Calculated properties

YAG (Y3Al5O12), substitutional Cu on the Al site, at the 16a Wyckoff position with 6 O nearest neighbours, average distance 1.92 Å | G0W0@r2SCAN + r2SCAN relaxation energies (remark: less sure for a partly filled d or f shell; the host's gap may be too narrow; a doubtful quasiparticle; not converged with the cell's size; not checked against measurements) | transition level above valence band (-1/-2): 6.57 eV
2H-MoTe2 in P63/mmc, La on Mo's site | G0W0@r2SCAN + r2SCAN+rVV10 relaxation energies (remark: less sure for a partly filled d or f shell; a charge may not be stable; not converged with the cell's size; not checked against measurements) | transition level above valence band (-2/-3): 0.95 eV
bromellite (BeO), substitutional B on the Be site next to H in an interstitial position, global-minimum configuration found for each charge state | DFT-r2SCAN (remark: the pair may not be bound; not checked against measurements) | transition level above valence band (+2/0): 3.65 eV | pressure coefficient of the transition level's height above the valence band (+2/0): 2 meV/GPa | pressure coefficient of the transition level's depth below the conduction band (+2/0): 47 meV/GPa
tetragonal ordered Mg0.5Zn0.5Se in #115, substitutional Fe on the Zn site, ordered phase of the alloy | DD-RSH-CAM (remark: less sure for a partly filled d or f shell; this method missed its lab check) | transition level above valence band (+1/0): 0.91 eV | transition level below conduction band (+1/0): 2.84 eV
Si2N2O in Cmc21, vacancy of Si, in its lowest form at each charge | DD-r2SCAN (remark: a doubtful state; not checked against measurements) | transition level above valence band (+1/0): 2.18 eV | pressure coefficient of the transition level's height above the valence band (+1/0): 5 meV/GPa | pressure coefficient of the transition level's depth below the conduction band (+1/0): 58 meV/GPa
3R-MoS2 in #160, substitutional Be on the Mo site | G0W0@r2SCAN + r2SCAN+rVV10 relaxation energies (remark: a lower state may be missing; a doubtful quasiparticle; not converged with the cell's size; not checked against measurements) | transition level above valence band (-1/-2): 0.90 eV
tetragonal PbTiO3 in #99, substitutional Pt on the Pb site | G0W0@r2SCAN + r2SCAN relaxation energies (remark: spin-orbit coupling matters here, and is left out; less sure for a partly filled d or f shell; a charge may not be stable; the host's gap is unsure; not converged with the cell's size; not checked against measurements) | transition level above valence band (+2/+1): 0.28 eV | transition level above valence band (+1/0): 0.14 eV
cristobalite-like GeSe2 in #122, substitutional N on the Se site | DFT-HSE06 (remark: a lower state may be missing; a charge may not be stable; the host's gap may be too narrow; not checked against measurements) | transition level above valence band (+1/0): 0.11 eV | transition level below conduction band (+1/0): 2.33 eV
tetragonal BaTiO3, substitutional Pb on the Ti site | r2SCAN with HSE06 band edges (remark: the perfect host is probably unstable at 0 K; spin-orbit coupling matters here, and is left out; the host's gap is unsure) | transition level above valence band (0/-2): 2.65 eV | transition level below conduction band (0/-2): 0.66 eV
rock-salt PbSe in #225, Ru in an interstitial position | r2SCAN+rVV10 with HSE06 band edges (remark: a lower state may be missing; spin-orbit coupling matters here, and is left out; less sure for a partly filled d or f shell; this method missed its lab check) | transition level above valence band (+1/0): 0.58 eV | transition level below conduction band (+1/0): 0.14 eV
rhombohedral Bi2Te3 in R-3m, Zn on Bi's site | DD-RSH-CAM + a hydrogenic model with r2SCAN's band mass (remark: spin-orbit coupling matters here, and is left out; this method missed its lab check) | transition level above valence band (0/-1): 0.00 eV | transition level below conduction band (0/-1): 0.70 eV
HfO2 in Pca21, Sc on Hf's site next to Sc on Hf's site, in its lowest form at each charge | DFT-r2SCAN (remark: the pair may not be bound; its two charges lie on unlike sites or axes; not checked against measurements) | transition level above valence band (0/-2): 0.46 eV | pressure coefficient of the transition level's height above the valence band (0/-2): -4 meV/GPa | pressure coefficient of the transition level's depth below the conduction band (0/-2): 15 meV/GPa
Si-for-Se substitution in suspended single-layer penta-PdSe2 | r2SCAN+rVV10+SOC (remark: such values missed their lab check) | transition level above valence band (0/-1): 1.72 eV | transition level below conduction band (0/-1): -0.12 eV | transition level relative to the vacuum level (0/-1): -3.88 eV
cubic BN in #216, substitutional C on the B site, spin-polarized, total moment 1 μB at charge state 0 and 0 μB at charge state -1 | DD-r2SCAN (remark: one charge is never the lowest (negative U)) | transition level above valence band (0/-1): 5.52 eV | transition level below conduction band (0/-1): 1.16 eV
rutile (TiO2), O monovacancy, spin-polarized, total moment 0 μB at charge state +2 and 1 μB at charge state +1 | DFT-HSE06 (remark: depends on the cell's size) | transition level above valence band (+2/+1): 3.05 eV | transition level below conduction band (+2/+1): 0.37 eV
zinc-blende AlAs in F-43m, O on As's site next to a vacancy of Al, in its lowest form at each charge | DFT-r2SCAN (remark: the spin is unsure; not checked against measurements) | transition level above valence band (0/-1): 0.54 eV | pressure coefficient of the transition level's height above the valence band (0/-1): -13 meV/GPa | pressure coefficient of the transition level's depth below the conduction band (0/-1): -7 meV/GPa
α-Bi2Se3, substitutional Ca on the Bi site | r2SCAN+rVV10 with HSE06 band edges + a hydrogenic model with r2SCAN's band mass (remark: spin-orbit coupling matters here, and is left out; this method missed its lab check) | transition level above valence band (0/-1): 0.00 eV | transition level below conduction band (0/-1): 0.81 eV
CuAu-type In0.5Ga0.5As, substitutional Re on the Ga site, spin-polarized, total moment 1 μB at charge state +1 and 0 μB at charge state 0 | HISS (remark: this method missed its lab check) | transition level above valence band (+1/0): 0.50 eV | transition level below conduction band (+1/0): 0.45 eV
c-Si, Pt on a lattice site next to F in an interstitial position, N↑ − N↓ equivalent to 1 μB at q = 0 and 0 μB at q = -1, higher-lying local minimum at q = 0 | DFT-HSE06 | transition level above valence band (0/-1): 0.50 eV | transition level below conduction band (0/-1): 0.64 eV
α-Al2O3, substitutional C on the O site next to substitutional Cl on the O site, global-minimum configuration found for each charge state | DD-r2SCAN (remark: not checked against measurements) | transition level above valence band (+1/0): 4.52 eV | pressure coefficient of the transition level's height above the valence band (+1/0): 8 meV/GPa | pressure coefficient of the transition level's depth below the conduction band (+1/0): 42 meV/GPa
rutile SnO2 in P42/mnm, Ag on Sn's site, net spin 0 μB at charge +1 and 1 μB at charge 0 | DFT-r2SCAN (remark: this method missed its lab check) | transition level above valence band (+1/0): 0.30 eV | transition level below conduction band (+1/0): 1.48 eV
fluorite CeO2, Fe in an interstitial position | DD-RSH-CAM (remark: a lower state may be missing; less sure for a partly filled d or f shell; r2SCAN misplaces the host's 4f levels; this method missed its lab check) | transition level above valence band (+3/+2): 2.52 eV | transition level below conduction band (+3/+2): 2.61 eV | transition level above valence band (+2/0): 3.51 eV | transition level below conduction band (+2/0): 1.63 eV
zinc-blende InP in F-43m, Pd on In's site, in its lowest form at each charge | DFT-r2SCAN (remark: the same atoms are lower as another defect; the spin is unsure) | transition level above valence band (+1/0): 0.06 eV | pressure coefficient of the transition level's height above the valence band (+1/0): 0 meV/GPa | pressure coefficient of the transition level's depth below the conduction band (+1/0): 86 meV/GPa
beta-Si3N4 in #176, substitutional Ge on the Si site next to substitutional P on the Si site, N↑ − N↓ equivalent to 0 μB at q = -1 and 1 μB at q = -2, higher-lying local minimum at q = -2 | HISS (remark: it has rearranged away from the named sites; one charge is never the lowest (negative U); this method missed its lab check) | transition level above valence band (-1/-2): 6.16 eV | transition level below conduction band (-1/-2): 0.47 eV
zinc-blende Si0.5Ge0.5 in #216, substitutional Au on the Si site, ordered alloy, ground-state structure in each charge state | DFT-HSE06 (remark: the spin is unsure; not checked against measurements) | transition level above valence band (0/-1): 0.48 eV | pressure coefficient of the transition level's height above the valence band (0/-1): -1 meV/GPa | pressure coefficient of the transition level's depth below the conduction band (0/-1): -17 meV/GPa
α-quartz SiO2, substitutional Ge on the Si site next to F in an interstitial position, global-minimum configuration found for each charge state | DFT-r2SCAN (remark: not checked against measurements) | transition level above valence band (0/-1): 1.08 eV | pressure coefficient of the transition level's height above the valence band (0/-1): 62 meV/GPa | pressure coefficient of the transition level's depth below the conduction band (0/-1): 32 meV/GPa
rhombohedral LaAlO3 in R-3c, Cu on Al's site, net spin 0 μB at charge +2 and 1 μB at charge +1 | DD-r2SCAN (remark: the spin is unsure) | transition level above valence band (+2/+1): 0.40 eV | transition level below conduction band (+2/+1): 5.84 eV
monoclinic Ga2O3, substitutional Br on the O site, 3-coordinate O site, mean O–Ga bond length 1.91 Å, spin-only moments 1 μB (charge +2) and 0 μB (charge +1) | HISS (remark: one charge is never the lowest (negative U); this method missed its lab check) | transition level above valence band (+2/+1): 0.74 eV | transition level below conduction band (+2/+1): 4.65 eV
an adatom of Cl on free-standing monolayer BiOCl | DFT-HSE06 (remark: the same atoms are lower as another defect; such values missed their lab check) | transition level above valence band (+1/0): 0.35 eV | transition level below conduction band (+1/0): 3.42 eV | transition level relative to the vacuum level (+1/0): -7.83 eV
cubic ordered Mg0.25Zn0.75Se in #215, P in an interstitial position, ordered phase of the alloy | r2SCAN with HSE06 band edges (remark: a lower state may be missing; the guest may have taken a host atom's site; a charge may not be stable; an unsure finite-size correction; the host's gap may be too narrow) | transition level above valence band (+3/+1): 0.25 eV | transition level below conduction band (+3/+1): 2.39 eV
wurtzite CdSe in #186, substitutional Re on the Cd site | G0W0@r2SCAN + r2SCAN+rVV10 relaxation energies (remark: spin-orbit coupling matters here, and is left out; less sure for a partly filled d or f shell; not converged with the cell's size; not checked against measurements) | transition level above valence band (+2/+1): 0.94 eV
amorphous gallium zinc oxide (Ga:Zn = 2:1 in atomic ratio) with interstitial oxygen, at a site where it rests at charge 0 as a peroxide ion, with O bonded to Ga at 1.90 Å, and O bonded to Zn at 2.05 Å, Zn at 2.08 Å, Ga at 2.19 Å | DFT-r2SCAN (remark: a learned potential made the glass; not checked against measurements, and a related check on crystals missed; one site in one model; includes a lasting rearrangement of the glass) | transition level above valence band (0/-2): 0.89 eV